Calculated properties

- (0001) face of β-Si3N4 bearing 6.0 NH2 and 6.0 NH per 100 Å², reaction Al-N-H* + Ti(NMe2)4 → Al-N-Ti(NMe2)3* + HNMe2 (next cycle's ligand exchange; following N-H* + AlMe3 → N-AlMe2* + CH4 and then N-AlMe2* + NH3 → N-AlMe(NH2)* + CH4 and then N-AlMe(NH2)* + NH3 → N-Al(NH2)2* + CH4; the grafted Al is bonded to one N and two NH2 of the surface), lateral cell size 1.50 nm²: HSE06-D3(BJ)//r²SCAN+rVV10 (remark: r2SCAN+rVV10 missed its lab check on barriers) E_a (from the adsorbed state) 0.68 eV, transition-state energy relative to the separated reactants -0.18 eV, reverse barrier height measured from the adsorbed product state 0.69 eV, effective activation barrier E_eff (maximum height of any state above any preceding state, desorption included) 0.68 eV
- NiAl in Pm-3m, in uniaxial strain normal to (110), lateral lattice held: r2SCAN (remark: past the first instability in r2SCAN) bond distance r_Ni–Al (bond with the largest elongation, ε_tensile = 12%) 2.679 angstrom, bond distance r_Ni–Al (bond with the largest elongation, ε_tensile = 15%) 2.731 angstrom, bond distance r_Ni–Al (bond with the largest elongation, ε_tensile = 18%) 2.782 angstrom, bond distance r_Ni–Al (bond with the largest elongation, ε_tensile = 21%) 2.835 angstrom, bond distance r_Ni–Al (bond with the largest elongation, ε_tensile = 24%) 2.887 angstrom, bond distance r_Ni–Al (bond with the largest elongation, ε_tensile = 27%) 2.940 angstrom
- the reaction Rh(cod)(Cp)* → Rh(Cp)* + cod* on Rh(211) precovered with 7.3 CO per nm², 1.78 nm² cell, cod: 1,5-cyclooctadiene: RPBE//rev-vdW-DF2 (remark: the barrier may be far too high, as the path may not begin at the reactant's lowest pose; DFT didn't follow the whole path) transition-state energy relative to the gas-phase reactant 3.68 eV
- 2H-AlN, substitutional magnesium impurity at the aluminum site adjacent to a substitutional gallium impurity at the aluminum site, charge -1, atom: N with 2 Al at 1.83 Å, 1 Ga at 1.91 Å and 1 Mg at 2.01 Å, 1.9 Å from the defect: HSE06 ΔSCF on r²SCAN geometries (remark: such values missed their lab check) change in nitrogen 1s binding energy from its perfect-crystal value -1.10 eV
- amorphous In-Ga oxide (In:Ga = 3:1), O atom (bonded to 2 In and 1 Ga at 1.82 to 2.11 Å), defect-free, quenched sample 7: r²SCAN with semicore states (remark: such values missed their lab check; a learned potential made the glass) oxygen-17 quadrupolar coupling C_Q 5.43 MHz
- cleavage of COH* into CO* and H* on the Al/Cu-terminated (101) surface of θ-phase CuAl2: rev-vdW-DF2 (remark: this method missed its lab check) energy barrier for the surface reaction from the adsorbed initial state 0.49 eV
- thermal ALD of ZrSi2 on Si-terminated ZrSi2(021) (axes c < a < b) from Zr(CH3)2Cp2, then SiH2Cl2, doses: 10 Pa for 2 s then 100 Pa for 10 s, with 5 s purges: a mean-field microkinetic model on RPBE//rev-vdW-DF2 (worse than guessing on published processes) (remark: this model missed its lab check; the model has no sink for the precursor's carbon, so any that stays limits growth; some by-products' volatility is assumed; no growth of ZrSi2; that may be false, as this functional puts deposition too far uphill) net Si atom uptake per ALD cycle at 400 °C 0.00 atoms/nm², net Zr atom uptake per ALD cycle at 400 °C 0.00 atoms/nm²
- amorphous oxide with a metal composition of In:Ga:Zn = 5:1:3, In atom (with a share of the trapped electrons; neighbours O at 2.19, 2.20 and 2.21 Å; nearest metal Zn at 2.75 Å; 4.07 Å from the defect) at interstitial H (charge -1; as a hydroxyl; nearest metals Zn at 2.6 Å, In at 2.6 Å, Ga at 2.6 Å, Zn at 2.6 Å and Ga at 2.7 Å): HSE06 ΔSCF on r²SCAN geometries (remark: not checked against measurements; a learned potential made the glass; it may ionize in a larger cell; metals trap two of the electrons, and in HSE06 such forms are almost never as stable as charge +1; includes a lasting rearrangement of the glass; without the cell's charged background, about 0.2 eV higher per unit of positive charge) In 3d chemical shift in binding energy, referenced to the average of all In sites in the defect-free film -0.41 eV
- single Ge impurity in carbon-doped silicon oxide (SiCOH) with 25% CH2 bridging, defect charge 0, ensemble average over cells: r2SCAN (remark: not checked against measurements; the glass is a bond-switching model) diffusion barrier for 10 Å of travel starting at the global-minimum site 2.59 eV
- InGaZnO4 (amorphous), reaction In-O + NH3 → In-NH2 + H-O of one molecule with one In-O bond, representative site with a 2.13 Å In–O bond, target In bound to 5 O, leaving O bound to 1 Ga, 2 Zn and 1 In inclined at 110°, 114° and 116° to the bond: r²SCAN+rVV10 (remark: a learned potential made the glass; other bonds change too) zero-point contribution to the precursor-state energy (referenced to the gas-phase molecule and pristine glass) 0.14 eV, ΔZPE of reaction (vs. free molecule + bare glass) 0.12 eV
- molybdenite (MoS2) in P6_3/mmc, substitutional carbon impurity at the sulfur site adjacent to a substitutional carbon impurity at the sulfur site, 2H polytype, at the measured lattice, charge 0, D3h symmetry, local vibrational mode: the 3rd highest of 5, shared by the defect's C and C, 2-fold degenerate: HSE06 harmonic wavenumber ν̃ 632 cm-1
- beta-Ga2O3 in C2/m, Hg on Ga's site, charge 0, spin 1/2, on the Ga site with 6 O at a mean 2.00 Å, about C1 symmetry, nucleus: Ga with 4 O at 1.83 to 1.85 Å, 3.32 Å from the atom with the most spin: HSE06 ⁶⁹Ga quadrupole coupling constant 14.0 MHz, EFG asymmetry parameter η 0.51, site spin magnetisation (Voronoi-cell integration) 0.000 electrons, net s-electron spin within the atom's projector augmented-wave sphere -0.002 electrons, p-orbital spin population in the atom's PAW sphere -0.001 electrons, N_d↑ − N_d↓ in the atom's PAW sphere 0.002 electrons